GFN1-xTB (tight binding) run on Mo2S3Se (P3m1) (remark: doubtful: it relaxed to a cell whose proportions differ from the given one's by over 8%) finished: average electron effective mass = 0.81 m_0